Al<sub>2</sub>S<sub>2</sub>Te (#109) (on the lattice of Ga2S2Te) was studied in DFT-LDA (remark: doubtful), where its mean electron effective mass equals 0.80 electron masses.
Within DFT (PBEsol), ordered In<sub>0.625</sub>Al<sub>0.375</sub>N (#12) (+1% biaxial strain in the (010) plane, other dimensions held) is found to have a mean electron effective mass of 0.14 electron masses.
monoclinic NbAlO<sub>4</sub> (#12) (+0.5% uniaxial strain along [001]) was studied in DFT (PBE), where its mean electron effective mass equals 1.26 electron masses.
Within GFN1-xTB (tight binding), beta-Si3N4 (P63/m) is found to have a mean electron effective mass of 1.26 electron masses. When Si3N4 (amorphous) is measured, the electron mass is 0.5 m_e (film, approximate value).
ordered MoS<sub>1.25</sub>Se<sub>0.75</sub> (#8) (-3.6% biaxial strain in the (100) plane, other dimensions held) was studied in PBE+D3(BJ) (remark: doubtful), where its mean electron effective mass equals 0.43 electron masses.
Ba3Hf2ZrO9 (P-3m1) was studied in DFT (PBEsol), where its mean electron effective mass equals 0.47 electron masses.
Within DFT (PBE), cubic double perovskite Pb<sub>2</sub>ScSbO<sub>6</sub> is found to have a mean electron effective mass of 0.31 electron masses.
ordered Sn<sub>0.5</sub>Ge<sub>0.5</sub>S<sub>2</sub> (#156) was studied in r2SCAN meta-GGA, where its mean electron effective mass equals 0.40 electron masses.
Within r2SCAN meta-GGA, Sn<sub>2</sub>OH<sub>2</sub> (#12) (+1.5% biaxial strain in the (010) plane) is found to have a mean electron effective mass of 0.74 electron masses.
Within r2SCAN meta-GGA, Pb2F2ClBr (P4mm) is found to have a mean electron effective mass of 0.46 electron masses.
Within PBEsol+D3(BJ), Al<sub>5</sub>InN<sub>6</sub> (#8) (-1% uniaxial strain along [100]) is found to have a mean electron effective mass of 0.31 electron masses.
K<sub>3</sub>As<sub>5</sub>O<sub>9</sub> (#157) was studied in DFT (PBEsol), where its mean electron effective mass equals 0.66 electron masses.
Within r2SCAN+rVV10, NbYMg<sub>2</sub>O<sub>6</sub> (#9) (remark: doubtful) is found to have a mean electron effective mass of 4.49 electron masses.
Within DFT (PBEsol), BaZn2PAs (P3m1) is found to have a mean electron effective mass of 0.12 electron masses.
Within DFT (PBEsol), SrCsBr<sub>3</sub> (#62) (-2.25% uniaxial strain along [010], other dimensions held) is found to have a mean electron effective mass of 0.34 electron masses.
Within PW91, Li<sub>4</sub>TeO<sub>5</sub> (#2) is found to have a mean electron effective mass of 0.68 electron masses.